Computed values

Calculations on an O atom (bonded to 1 In, 1 Ga and 2 Zn; 2.74 Å from the defect) at an O vacancy holding one H (charge +1; as H on metal; the missing O was bonded to 2 Ga and 2 Zn; nearest metals Zn at 1.7 Å, Ga at 1.7 Å, Ga at 2.3 Å, Zn at 2.6 Å and Zn at 3.6 Å) in InGaZnO4 in the amorphous state with LAK on r²SCAN geometries (remark: such values missed their lab check; a learned potential made the glass; the sign means little, as η is near 1) yield a quadrupole coupling C_Q of ¹⁷O of 2.20 MHz.